First-principles data

r2SCAN+rVV10 predicts that a freestanding HfO<sub>2</sub> membrane with (010) faces and 6 cation layers, derived from the monoclinic P21/c polymorph (with 2 × (O added as a peroxide) on each face per 26 Å² cell) (remark: not checked against measurements) has a mean bond length of surface oxygen with 4 cation neighbours of 2.19 Å, a Bader partial charge averaged over surface oxygen atoms bridging 4 cations of -1.34 e, a mean bond length of peroxide O bound to 2 cations (at the surface) of 2.15 Å and a mean Bader charge of peroxide O bound to 2 cations (at the surface) of -0.65 e.